First-principles data

- nickel monoaluminide (space group Pm-3m, #221), vacancy-mediated migration of Mo, replacing nickel, with a nickel-site vacancy as its partner: PBEsol on r2SCAN geometries (remark: the same calculation in r2SCAN missed its lab check; an upper bound) activation energy of diffusion at a fixed vacancy concentration 2.56 eV
- titanium disilicide (space group Fddd, #70), vacancy-mediated migration of Hf, replacing titanium, with a titanium-site vacancy as its partner, axes labelled in order of increasing length a, b, c: r²SCAN (remark: this method missed its lab check; an upper bound) activation energy of diffusion at a fixed vacancy concentration 3.93 eV
- ditantalum carbide (space group P-3m1, #164), vacancy-mediated migration of Co, replacing tantalum, with a tantalum-site vacancy as its partner: RPBE on r2SCAN geometries (remark: the same calculation in r2SCAN missed its lab check) activation energy of diffusion at a fixed vacancy concentration 2.18 eV
- molybdenum hemicarbide (space group Pbcn, #60), vacancy-mediated migration of Co, Mo-site substitution plus Mo vacancy, a < c < b cell convention: optB86b-vdW on r2SCAN geometries (remark: the same calculation in r2SCAN missed its lab check; a lower path may be missing) activation energy of diffusion at a fixed vacancy concentration 2.14 eV
- tantalum heminitride (space group P-31m, #162), vacancy-mediated migration of W, replacing tantalum, with a tantalum-site vacancy as its partner: PBEsol on r2SCAN geometries (remark: the same calculation in r2SCAN missed its lab check) activation energy of diffusion at a fixed vacancy concentration 3.61 eV
- tantalum(III) nitride (space group P-6m2, #187), vacancy-mediated migration of Ru, replacing nitrogen, with a nitrogen-site vacancy as its partner: r²SCAN (remark: this method missed its lab check; may not be converged with the cell's size) activation energy of diffusion at a fixed vacancy concentration 1.78 eV
- titanium trialuminide (space group I4/mmm, #139), vacancy-mediated migration of Na, replacing aluminum, with an aluminum-site vacancy as its partner: RPBE on r2SCAN geometries (remark: the same calculation in r2SCAN missed its lab check; an upper bound) activation energy of diffusion at a fixed vacancy concentration 0.95 eV
- Al3Sc (space group Pm-3m), Mg migration by the vacancy mechanism, on Al's site, paired with a vacancy of Al: r²SCAN (remark: this method missed its lab check) activation energy of diffusion at a fixed vacancy concentration 1.11 eV